{"formula": "Fm-3m Au(111) on P-3m1 HfS2(0001)", "xc": "r²SCAN+rVV10", "shortest interatomic distance across the interface [Å]": 2.90, "interfacial dipole [eV]": 0.217}
{"formula": "Fm-3m TiN(100) on I-42d AgGaTe2(110)", "xc": "r²SCAN+rVV10", "remark": "this method failed a lab check: work of separation", "work of separation [J m-2]": 0.739}
{"formula": "Ca2Hg", "sg": "Pnma", "xc": "DFT-r2SCAN", "G-modulus [GPa]": 13, "Young's modulus [GPa]": 34}
{"formula": "P-6m2 NbN(10-10) on Pnma NdGaO3(001)", "xc": "r²SCAN+rVV10", "remark": "this method failed a lab check: work of separation", "work of separation [J m-2]": 1.14}